Computed values

Calculations on Sb2S2Te [I4/mmm] (at 4.5 GPa) with r2SCAN yield a change in volume of -7.167 %. Calculations on chalcopyrite AgAlSe2 [I-42d] (at 1.5 GPa) with PBE yield a change in volume of -2.626 %. With PBEsol, we obtain for BaSnO2S [No. 123] (at 4 GPa) a change in volume of -3.732 %. With PBE, we obtain for AuAlO2 [No. 166] (at 3 GPa) a change in volume of -2.081 %. Calculations on berlinite (AlPO4) [No. 152] (at 15 GPa) with PBEsol yield a change in volume of -23.90 %. Calculations on Ir3Co7 [No. 156] (at 2.5 GPa) with r2SCAN yield a change in volume of -0.969 %. With r2SCAN, we obtain for InBa2NbO6 [P4/mmm] (at 3 GPa) a change in volume of -1.911 %. With PBE, we obtain for CdZnSSe [No. 156] (at 4 GPa) a change in volume of -6.256 %. Calculations on Sn3SSe2 [No. 164] (at 4.5 GPa) with PBEsol yield a change in volume of -6.575 %. With PBEsol, we obtain for Sc2ZnSi [No. 123] (at 4.5 GPa) a change in volume of -4.540 %. Calculations on Ti7C3N4 [No. 107] (at 3 GPa) with PBEsol yield a change in volume of -1.024 %. With PBE, we obtain for InVCSn [No. 156] (at 0.5 GPa) a change in volume of -0.943 %. Calculations on ScAuGe [No. 186] (at 5 GPa) with r2SCAN yield a change in volume of -4.051 %. With LDA, we obtain for Cd3SeTe2 [No. 156] (at 3 GPa) a change in volume of -5.219 %. Calculations on La2ScFeO6 [No. 123] (at 9 GPa) with PBE yield a change in volume of -4.831 %. Calculations on TlInSSe [No. 123] (at 2 GPa) with PBE yield a change in volume of -3.629 %. With LDA, we obtain for W3MoO12 [No. 123] (at 9 GPa) a change in volume of -3.249 %. Calculations on Mg5ZnO6 [No. 157] (at 5 GPa) with PBEsol yield a change in volume of -3.909 %. With PBE, we obtain for MgZnO2 [No. 160] (at 6 GPa) a change in volume of -4.367 %. With PBEsol, we obtain for Lu2Sc2Si3 [No. 187] (at 4 GPa) a change in volume of -5.145 %. With PBEsol, we obtain for YNbO4 [P-4m2] (at 4 GPa) a change in volume of -2.131 %. With PBEsol, we obtain for HfZrN2 [No. 123] (at 3 GPa) a change in volume of -1.042 %. Calculations on WMoTe4 [P-6m2] (at 1 GPa) with rev-vdW-DF2 yield a change in volume of -2.549 %. Calculations on WTiS3Se [No. 156] (at 4.5 GPa) with rev-vdW-DF2 yield a change in volume of -7.429 %.